We ran r²SCAN+U on monoclinic manganese gallium fluoride (MnGa<sub>2</sub>F<sub>6</sub>) [C2/c] and found that its highest phonon frequency is 634 cm-1, its highest longitudinal phonon frequency at gamma is 631 cm-1, its mean phonon frequency is 259 cm-1, its Debye temperature of the mean phonon frequency is 496 K, its widest phonon gap is 128 cm-1 and its zero point energy is 48.1 meV/atom.

When monoclinic FrAuSiS<sub>3</sub> [C2/m] is calculated with r²SCAN+rVV10, the highest phonon frequency is 599 cm-1, the highest longitudinal phonon frequency at gamma is 599 cm-1, the mean phonon frequency is 215 cm-1, the Debye temperature of the mean phonon frequency is 412 K, the widest phonon gap is 69 cm-1 and the zero point energy is 39.9 meV/atom.

We ran r²SCAN on rhombohedral barium scandium iridium oxide (Ba<sub>3</sub>ScIrO<sub>6</sub>) [R-3c] and found that its highest phonon frequency is 596 cm-1, its highest longitudinal phonon frequency at gamma is 596 cm-1, its mean phonon frequency is 283 cm-1, its Debye temperature of the mean phonon frequency is 542 K, its widest phonon gap is 9 cm-1 and its zero point energy is 52.6 meV/atom.

When cubic intermetallic Na<sub>10</sub>SrSn<sub>12</sub> [I-43m] is calculated with r²SCAN, the highest phonon frequency is 171 cm-1, the mean phonon frequency is 105 cm-1, the Debye temperature of the mean phonon frequency is 202 K, the widest phonon gap is 0 cm-1, the zero point energy is 19.6 meV/atom and the isochoric specific heat at 298 K is 0.321 J/(g K).

When PdB2S4O16 [P-1] is calculated with r²SCAN+rVV10, the highest phonon frequency is 1419 cm-1, the highest longitudinal phonon frequency at gamma is 1417 cm-1, the mean phonon frequency is 583 cm-1, the Debye temperature of the mean phonon frequency is 1118 K, the widest phonon gap is 166 cm-1 and the zero point energy is 108.4 meV/atom.

We ran r²SCAN on rhombohedral thallium indium sulfide (TlInS<sub>2</sub>) [R-3m] and found that its highest phonon frequency is 288 cm-1, its highest longitudinal phonon frequency at gamma is 285 cm-1, its mean phonon frequency is 141 cm-1, its Debye temperature of the mean phonon frequency is 271 K, its widest phonon gap is 0 cm-1 and its zero point energy is 26.2 meV/atom.

When Ba6ZrO8 [Fm-3m] is calculated with r²SCAN, the highest phonon frequency is 544 cm-1, the mean phonon frequency is 211 cm-1, the Debye temperature of the mean phonon frequency is 404 K, the widest phonon gap is 70 cm-1, the zero point energy is 39.2 meV/atom and the isochoric specific heat at 298 K is 0.322 J/(g K).

When tetragonal copper tantalum niobium sulfide (Cu<sub>6</sub>TaNbS<sub>8</sub>) [P-4m2] is calculated with r²SCAN, the highest phonon frequency is 441 cm-1, the highest longitudinal phonon frequency at gamma is 440 cm-1, the mean phonon frequency is 209 cm-1, the Debye temperature of the mean phonon frequency is 400 K, the widest phonon gap is 140 cm-1 and the zero point energy is 38.8 meV/atom.

We ran r²SCAN on orthorhombic strontium manganese nitride (Sr<sub>3</sub>MnN<sub>3</sub>) [Cmcm] and found that its highest phonon frequency is 752 cm-1, its highest longitudinal phonon frequency at gamma is 745 cm-1, its mean phonon frequency is 273 cm-1, its Debye temperature of the mean phonon frequency is 523 K, its widest phonon gap is 186 cm-1 and its zero point energy is 50.7 meV/atom.

When tetragonal NiScTeO<sub>6</sub> [P4<sub>2</sub>nm] is calculated with r²SCAN+U (remark: may be too low, without LO-TO splitting), the highest phonon frequency is 763 cm-1.

When orthorhombic calcium lanthanum tantalum nitride (Ca<sub>2</sub>LaTaN<sub>4</sub>) [Pmn2<sub>1</sub>] is calculated with r²SCAN, the highest phonon frequency is 814 cm-1, the highest longitudinal phonon frequency at gamma is 799 cm-1, the mean phonon frequency is 329 cm-1, the Debye temperature of the mean phonon frequency is 630 K, the widest phonon gap is 63 cm-1 and the zero point energy is 61.1 meV/atom.

When Ag6SiO4(SeO4) [I41/amd] is calculated with r²SCAN (remark: may be too low, without LO-TO splitting), the highest phonon frequency is 893 cm-1.

We ran r²SCAN on Dy2CuB8O16 [P21/c] and found that its highest phonon frequency is 1545 cm-1, its mean phonon frequency is 607 cm-1, its Debye temperature of the mean phonon frequency is 1165 K, its widest phonon gap is 80 cm-1, its zero point energy is 113.0 meV/atom and its isochoric specific heat at 298 K is 0.520 J/(g K).

When triclinic PdSi<sub>4</sub>P<sub>4</sub> [P1] is calculated with r²SCAN (remark: may be too low, without LO-TO splitting), the highest phonon frequency is 507 cm-1.

We ran r²SCAN+U on TiVO3 [R3c] and found that its highest phonon frequency is 648 cm-1, its mean phonon frequency is 372 cm-1, its Debye temperature of the mean phonon frequency is 715 K, its widest phonon gap is 19 cm-1, its zero point energy is 69.3 meV/atom and its isochoric specific heat at 298 K is 0.643 J/(g K).

When monoclinic C<sub>7</sub>H<sub>3</sub>KN<sub>2</sub>O<sub>6</sub> [C2/c] is calculated with r²SCAN+rVV10, the highest phonon frequency is 3221 cm-1 and the highest longitudinal phonon frequency at gamma is 3221 cm-1.

We ran r²SCAN+rVV10 on orthorhombic Ag2HgSnTe2Se2 [No. 42] (remark: has imaginary modes; may be too low, without LO-TO splitting) and found that its highest phonon frequency is 216 cm-1.

When EuFe4P12 [Im-3] is calculated with r²SCAN, the highest phonon frequency is 423 cm-1, the mean phonon frequency is 302 cm-1, the Debye temperature of the mean phonon frequency is 580 K, the widest phonon gap is 15 cm-1, the zero point energy is 56.3 meV/atom and the isochoric specific heat at 298 K is 0.472 J/(g K).

When trigonal RhSF [P3m1] is calculated with r²SCAN+rVV10, the highest phonon frequency is 480 cm-1, the mean phonon frequency is 274 cm-1, the Debye temperature of the mean phonon frequency is 525 K, the widest phonon gap is 15 cm-1, the zero point energy is 50.9 meV/atom and the isochoric specific heat at 298 K is 0.414 J/(g K).

We ran r²SCAN+U on monoclinic manganese titanium oxide (MnTi<sub>2</sub>O<sub>5</sub>) [C2/c] and found that its highest phonon frequency is 844 cm-1, its highest longitudinal phonon frequency at gamma is 836 cm-1, its mean phonon frequency is 367 cm-1, its Debye temperature of the mean phonon frequency is 705 K, its widest phonon gap is 0 cm-1 and its zero point energy is 68.3 meV/atom.

We ran r²SCAN on trigonal cesium platinum carbide (Cs<sub>2</sub>PtC<sub>2</sub>) [P-3m1] and found that its highest phonon frequency is 1844 cm-1, its mean phonon frequency is 298 cm-1, its Debye temperature of the mean phonon frequency is 572 K, its widest phonon gap is 1157 cm-1, its zero point energy is 55.4 meV/atom and its isochoric specific heat at 298 K is 0.214 J/(g K).

We ran r²SCAN+rVV10 on trigonal barium tin telluride (Ba<sub>2</sub>SnTe<sub>3</sub>) [P-3m1] and found that its highest phonon frequency is 144 cm-1, its highest longitudinal phonon frequency at gamma is 144 cm-1, its mean phonon frequency is 78 cm-1, its Debye temperature of the mean phonon frequency is 149 K, its widest phonon gap is 0 cm-1 and its zero point energy is 14.5 meV/atom.

When Zr6O11 [Pmm2] is calculated with r²SCAN, the highest phonon frequency is 719 cm-1, the highest longitudinal phonon frequency at gamma is 709 cm-1, the mean phonon frequency is 354 cm-1, the Debye temperature of the mean phonon frequency is 678 K, the widest phonon gap is 0 cm-1 and the zero point energy is 65.8 meV/atom.

We ran r²SCAN+U+rVV10 on Tutton salt Tl<sub>2</sub>Mn(SO<sub>4</sub>)<sub>2</sub>·6H<sub>2</sub>O and found that its highest phonon frequency is 3515 cm-1, its highest longitudinal phonon frequency at gamma is 3515 cm-1, its mean phonon frequency is 905 cm-1, its Debye temperature of the mean phonon frequency is 1737 K, its widest phonon gap is 1577 cm-1 and its zero point energy is 168.4 meV/atom.

We ran r²SCAN+rVV10 on CrSbS4 [C2/m] and found that its highest phonon frequency is 383 cm-1, its highest longitudinal phonon frequency at gamma is 379 cm-1, its mean phonon frequency is 235 cm-1, its Debye temperature of the mean phonon frequency is 451 K, its widest phonon gap is 0 cm-1 and its zero point energy is 43.7 meV/atom.

We ran r²SCAN on orthorhombic intermetallic NbPd<sub>2</sub> [Immm] and found that its highest phonon frequency is 241 cm-1, its mean phonon frequency is 152 cm-1, its Debye temperature of the mean phonon frequency is 291 K, its widest phonon gap is 0 cm-1, its zero point energy is 28.2 meV/atom and its isochoric specific heat at 298 K is 0.233 J/(g K).

When tetragonal calcium magnesium telluride (Ca<sub>3</sub>MgTe<sub>4</sub>) [P4/mmm] is calculated with r²SCAN+rVV10, the highest phonon frequency is 242 cm-1, the highest longitudinal phonon frequency at gamma is 242 cm-1, the mean phonon frequency is 123 cm-1, the Debye temperature of the mean phonon frequency is 237 K, the widest phonon gap is 0 cm-1 and the zero point energy is 23.0 meV/atom.

We ran r²SCAN+U+rVV10 on Na3Fe2Cl8 [C2/m] (remark: has imaginary modes; may be too low, without LO-TO splitting) and found that its highest phonon frequency is 368 cm-1.

We ran r²SCAN+U on tetragonal FeSc(AsO<sub>4</sub>)<sub>2</sub> [I-4m2] and found that its highest phonon frequency is 969 cm-1, its highest longitudinal phonon frequency at gamma is 947 cm-1, its mean phonon frequency is 403 cm-1, its Debye temperature of the mean phonon frequency is 773 K, its widest phonon gap is 231 cm-1 and its zero point energy is 75.0 meV/atom.

We ran r²SCAN on tetragonal copper iron indium selenide (Cu<sub>2</sub>FeInSe<sub>4</sub>) [I-42m] (remark: may be too low, without LO-TO splitting) and found that its highest phonon frequency is 264 cm-1.

We ran r²SCAN+rVV10 on trigonal manganese gallium selenide (Mn<sub>2</sub>Ga<sub>2</sub>Se<sub>5</sub>) [P-3m1] (remark: may be too low, without LO-TO splitting) and found that its highest phonon frequency is 318 cm-1.

When BaIn(BO3)F2 [P63/m] is calculated with r²SCAN, the highest phonon frequency is 1354 cm-1, the highest longitudinal phonon frequency at gamma is 1354 cm-1, the mean phonon frequency is 390 cm-1, the Debye temperature of the mean phonon frequency is 749 K, the widest phonon gap is 337 cm-1 and the zero point energy is 72.6 meV/atom.